Computed values

crystal; space group; functional; result
Eu₂GeRuO₈; No. 1; r2SCAN shifted to the HSE06 gap; "calculated absorption onset energy minus bandgap 0.21 eV; direct absorption edge (α = 10 μm⁻¹) 2.42 eV; direct optical absorption coefficient α at λ = 589 nm 0.00 per μm; ideal solar conversion efficiency of a 0.5 micron thick PV cell without phonon-assisted absorption 13.2 %"
CsTlVS₃; No. 2; r2SCAN+rVV10 shifted to the HSE06 gap; "calculated absorption onset energy minus bandgap 0.19 eV; direct absorption edge (α = 10 μm⁻¹) 2.72 eV; direct optical absorption coefficient α at λ = 589 nm 1.5 per μm; ideal solar conversion efficiency of a 0.5 micron thick PV cell without phonon-assisted absorption 14.8 %"
CaAu2SnS4; I222; r2SCAN+rVV10 shifted to the HSE06 gap; "calculated absorption onset energy minus bandgap 1.04 eV; direct absorption edge (α = 10 μm⁻¹) 3.18 eV; direct optical absorption coefficient α at λ = 589 nm 0.00 per μm; ideal solar conversion efficiency of a 0.5 micron thick PV cell without phonon-assisted absorption 4.9 %"
Ba2MnAs2; Ibam; r2SCAN+rVV10 shifted to the HSE06 gap; "calculated absorption onset energy minus bandgap 0.19 eV; direct absorption edge (α = 10 μm⁻¹) 1.88 eV; direct optical absorption coefficient α at λ = 589 nm 20 per μm; ideal solar conversion efficiency of a 0.5 micron thick PV cell without phonon-assisted absorption 29.0 %"
KAgZnSe₂; No. 67; r2SCAN+rVV10 shifted to the HSE06 gap; "calculated absorption onset energy minus bandgap 0.74 eV; direct absorption edge (α = 10 μm⁻¹) 3.39 eV; direct optical absorption coefficient α at λ = 589 nm 0.00 per μm; ideal solar conversion efficiency of a 0.5 micron thick PV cell without phonon-assisted absorption 4.2 %"
Ba₃ZnON₂; No. 123; r2SCAN shifted to the HSE06 gap; "calculated absorption onset energy minus bandgap 0.01 eV; direct absorption edge (α = 10 μm⁻¹) 2.85 eV; direct optical absorption coefficient α at λ = 589 nm 5.9 per μm; ideal solar conversion efficiency of a 0.5 micron thick PV cell without phonon-assisted absorption 32.4 %"
Li₄RaN₂; No. 141; r2SCAN shifted to the HSE06 gap; "calculated absorption onset energy minus bandgap 0.47 eV; direct absorption edge (α = 10 μm⁻¹) 2.47 eV; direct optical absorption coefficient α at λ = 589 nm 5.7 per μm; ideal solar conversion efficiency of a 0.5 micron thick PV cell without phonon-assisted absorption 19.4 %"
CaICl₂; No. 2; r2SCAN+rVV10 shifted to the HSE06 gap; "calculated absorption onset energy minus bandgap 0.02 eV; direct absorption edge (α = 10 μm⁻¹) 5.29 eV; direct optical absorption coefficient α at λ = 589 nm 1.7 per μm; ideal solar conversion efficiency of a 0.5 micron thick PV cell without phonon-assisted absorption 17.0 %"
CoTeCl; No. 12; r2SCAN+rVV10 shifted to the HSE06 gap; "calculated absorption onset energy minus bandgap 0.36 eV; direct absorption edge (α = 10 μm⁻¹) 2.13 eV; direct optical absorption coefficient α at λ = 589 nm 7.0 per μm; ideal solar conversion efficiency of a 0.5 micron thick PV cell without phonon-assisted absorption 18.4 %"
Nb₂S₂IBr; No. 44; r2SCAN+rVV10 shifted to the HSE06 gap; "calculated absorption onset energy minus bandgap 0.00 eV; direct absorption edge (α = 10 μm⁻¹) 1.45 eV; ideal solar conversion efficiency of a 0.5 micron thick PV cell without phonon-assisted absorption 28.8 %"
Pa2O4Te; R-3m; r2SCAN shifted to the HSE06 gap; "calculated absorption onset energy minus bandgap 0.15 eV; direct absorption edge (α = 10 μm⁻¹) 0.83 eV; direct optical absorption coefficient α at λ = 589 nm 27 per μm; ideal solar conversion efficiency of a 0.5 micron thick PV cell without phonon-assisted absorption 16.9 %"
CuMg₃₀MnO₃₂; No. 123; r2SCAN+U shifted to the HSE06 gap; "calculated absorption onset energy minus bandgap 0.03 eV; direct absorption edge (α = 10 μm⁻¹) 2.23 eV; direct optical absorption coefficient α at λ = 589 nm 0.00 per μm; ideal solar conversion efficiency of a 0.5 micron thick PV cell without phonon-assisted absorption 5.8 %"
YPoI; Pmmn; r2SCAN shifted to the HSE06 gap + spin-orbit coupling; "calculated absorption onset energy minus bandgap 0.86 eV; direct absorption edge (α = 10 μm⁻¹) 2.19 eV; direct optical absorption coefficient α at λ = 589 nm 5.6 per μm; ideal solar conversion efficiency of a 0.5 micron thick PV cell without phonon-assisted absorption 12.4 %"
CrPoBr; P3m1; r2SCAN+rVV10 shifted to the HSE06 gap; "calculated absorption onset energy minus bandgap 1.57 eV; direct absorption edge (α = 10 μm⁻¹) 2.07 eV; direct optical absorption coefficient α at λ = 589 nm 15 per μm; ideal solar conversion efficiency of a 0.5 micron thick PV cell without phonon-assisted absorption 1.4 %"
AgCu2TaSe4; P-42m; r2SCAN+rVV10 shifted to the HSE06 gap; "calculated absorption onset energy minus bandgap 0.72 eV; direct absorption edge (α = 10 μm⁻¹) 3.14 eV; direct optical absorption coefficient α at λ = 589 nm 0.00 per μm; ideal solar conversion efficiency of a 0.5 micron thick PV cell without phonon-assisted absorption 3.1 %"
Ca₂MnNbO₆; No. 11; r2SCAN+U shifted to the HSE06 gap; "calculated absorption onset energy minus bandgap 0.34 eV; direct absorption edge (α = 10 μm⁻¹) 3.65 eV; direct optical absorption coefficient α at λ = 589 nm 0.00 per μm; ideal solar conversion efficiency of a 0.5 micron thick PV cell without phonon-assisted absorption 7.6 %"